Calculated properties

In3Ga2P5 (100) surface (space group I-4m2), 6.0 Å thick
functional: v2-sregTM
conduction band minimum below the vacuum level: 4.78 eV